Calculated properties

PBE, from the optical spectrum predicts that SrCdAl in Imma, No. 74 (wavelength: 300, thickness: 10) has a plasma frequency ωp of the free electrons of 4.80 eV.
r2SCAN+U gives Ni4UO5 in I4/m, No. 87 a V/N of 11 Å^3/atom.
r2SCAN gives YHf3S6 in C2/m, No. 12 an E_f of -1.9 eV atom⁻¹.
perturbation theory (PBEsol) predicts that AgErTe2 in P-421m has an electronic relative permittivity εel provided to AMSET of 12.3.